Computed values

baddeleyite (ZrO2), Te replacing O (TeO), charge +1, spin 1/2, on the O site with 3 Zr at a mean 2.09 Å, about C1 symmetry, nucleus: Zr with 6 O at 2.04 to 2.31 Å and 1 Te at 2.71 Å, 2.71 Å from the atom with the most spin by r2SCAN on HSE06 geometries (remark: this charge is never the stable one; the sign means little, as η is near 1) -> quadrupolar coupling constant of ⁹¹Zr 25.9 MHz